Compound  Space group  System  Functional  Remark  Result
tetragonal HfO$_{2}$  -  neutral missing Hf atom, 24 atoms per supercell  LDA  -  cell spin magnetic moment 4 Bohr magnetons; largest local magnetic moment (spin contribution) 0.523 Bohr magnetons
cubic SrTiO$_{3}$  -  neutral antisite Ti on the Sr sublattice, 40 atoms per supercell  PBE+U  -  cell spin magnetic moment 2 Bohr magnetons; largest local magnetic moment (spin contribution) 1.855 Bohr magnetons
HgCd$_{2}$S$_{2}$Se  P3m1  In incorporated on the Cd sublattice (next to 3 S and 1 Se), In doping level: 25%  HSE06+D3(BJ)  doubtful  cell spin magnetic moment 0.000 Bohr magnetons; largest local magnetic moment (spin contribution) 0.000 Bohr magnetons
Na$_{3}$CaYSe$_{4}$  P$\bar{4}$3m  neutral antisite Ca on the Y sublattice, 36 atoms per supercell  r2SCAN  -  cell spin magnetic moment 0.996 Bohr magnetons; largest local magnetic moment (spin contribution) 0.083 Bohr magnetons
Li$_{2}$MnF$_{4}$  Cmmm  neutral missing F atom (4-fold site), 28 atoms per supercell  PBE  -  cell spin magnetic moment 19 Bohr magnetons; largest local magnetic moment (spin contribution) 4.917 Bohr magnetons
Bi$_{2}$O$_{2}$Se  I4/mmm  neutral missing Bi atom, 25 atoms per supercell  PBEsol  doubtful: the moment doesn't fit the electron count, so bands are partly filled on this k-mesh  cell spin magnetic moment 1.445 Bohr magnetons; largest local magnetic moment (spin contribution) 0.159 Bohr magnetons
NaFeO$_{2}$  C2/m  Ag incorporated on the Na sublattice, 1 out of 8  PBE  -  cell spin magnetic moment 0.001 Bohr magnetons; largest local magnetic moment (spin contribution) 4.035 Bohr magnetons
ordered AlTa$_{0.5}$Nb$_{0.5}$N$_{2}$O  P1  C incorporated on the N sublattice (site 3 of 4), 1 out of 12  PBE  -  cell spin magnetic moment 1 Bohr magnetons; largest local magnetic moment (spin contribution) 0.295 Bohr magnetons
Cd$_{6}$S$_{5}$Se  P3m1  As incorporated on the Se sublattice, 1 out of 4  r2SCAN+D3(BJ)-ATM  doubtful: the moment doesn't fit the electron count, so bands are partly filled on this k-mesh  cell spin magnetic moment 0.778 Bohr magnetons; largest local magnetic moment (spin contribution) 0.233 Bohr magnetons
IrCo$_{3}$Si$_{4}$  R3  neutral antisite Si on the Ir sublattice, 32 atoms per supercell  r2SCAN  doubtful  cell spin magnetic moment 0.956 Bohr magnetons
K$_{4}$ZnP$_{2}$  R$\bar{3}$m  Ga incorporated on the Zn sublattice, +3% biaxial strain in the (0001) plane (indexed on the ordered cell), 1 in 4  HSE03  doubtful  cell spin magnetic moment 1 Bohr magnetons
Ge3Si3N8  R3  C substituting for N (next to 3 Si), 1 in 16  r2SCAN  -  cell spin magnetic moment 1 Bohr magnetons; largest local magnetic moment (spin contribution) 0.384 Bohr magnetons
TiCrCo4  F-43m  neutral Ti-on-Co antisite, 24-atom cell  PBE  doubtful  cell spin magnetic moment 25.29 Bohr magnetons
BN  P$\bar{6}$m2  O incorporated on the N sublattice (site 1 of 2), 1 out of 24  r2SCAN+rVV10  -  cell spin magnetic moment 1 Bohr magnetons; largest local magnetic moment (spin contribution) 0.039 Bohr magnetons
SnO$_{2}$  Cmmm  Ga incorporated on the Sn sublattice (site 2 of 2), -2.4% (110) epitaxial strain, dopant fraction 1/8  PBE+D3  doubtful  cell spin magnetic moment 0.001 Bohr magnetons; largest local magnetic moment (spin contribution) 0.000 Bohr magnetons
ordered Sn$_{0.2}$Si$_{0.8}$C  P3m1  neutral missing Si atom (site 3 of 4), 30 atoms per supercell  PBE  doubtful: the moment doesn't fit the electron count, so bands are partly filled on this k-mesh  cell spin magnetic moment 0.720 Bohr magnetons; largest local magnetic moment (spin contribution) 0.070 Bohr magnetons
MgCd2ZnO4  Amm2  neutral Zn vacancy, 32-atom cell  PBEsol  -  cell spin magnetic moment 2 Bohr magnetons; largest local magnetic moment (spin contribution) 0.322 Bohr magnetons
AlPS$_{4}$  P$\bar{4}$2c  Zn incorporated on the Al sublattice, 1 out of 4  PBE+D3(BJ)  doubtful: the moment doesn't fit the electron count, so bands are partly filled on this k-mesh  cell spin magnetic moment 0.848 Bohr magnetons; largest local magnetic moment (spin contribution) 0.065 Bohr magnetons
CaMgS$_{2}$  R$\bar{3}$m  Ga incorporated on the Mg sublattice, 1 out of 7  PBE  -  cell spin magnetic moment 1 Bohr magnetons; largest local magnetic moment (spin contribution) 0.442 Bohr magnetons
Al4As3Sb  P3m1  neutral Al vacancy (site 1 of 4), 32-atom cell  PBE  doubtful  cell spin magnetic moment 0.987 Bohr magnetons
galena (PbS)  -  neutral antisite S on the Pb sublattice, 32 atoms per supercell  PBE  doubtful: the moment doesn't fit the electron count, so bands are partly filled on this k-mesh  cell spin magnetic moment 1.882 Bohr magnetons; largest local magnetic moment (spin contribution) 0.780 Bohr magnetons
ordered HfS$_{0.25}$Se$_{1.5}$Te$_{0.25}$  Pm  neutral missing Se atom (site 2 of 6), 24 atoms per supercell  PBE+D3(BJ)  doubtful: the moment doesn't fit the electron count, so bands are partly filled on this k-mesh  cell spin magnetic moment 1.589 Bohr magnetons; largest local magnetic moment (spin contribution) 0.234 Bohr magnetons
MgZn$_{2}$O$_{3}$  P2$_{1}$  neutral missing Zn atom (site 1 of 2), 24 atoms per supercell  PBE  -  cell spin magnetic moment 1.998 Bohr magnetons; largest local magnetic moment (spin contribution) 0.358 Bohr magnetons
Sb$_{2}$Se$_{2}$Te  -  Br incorporated on the Te sublattice in a sheet, in-plane ε$_{xx}$ = ε$_{yy}$ = +1.5%, 1/7 substitution  PBE  doubtful  cell spin magnetic moment 0.248 Bohr magnetons; largest local magnetic moment (spin contribution) 0.009 Bohr magnetons